* MgBa2TeS2 (space group Pnma): r2SCAN formation energy -2.0 eV atom⁻¹
* intermetallic ZrNb2Fe5 (space group R3m): r2SCAN formation energy 0.0 eV atom⁻¹
* zirconium ruthenium oxide ZrRu2O5 (space group P21/c): r2SCAN formation energy -2.0 eV atom⁻¹
* intermetallic TiNb5Mn9Sn5 (space group I-4): r2SCAN formation energy -0.1 eV atom⁻¹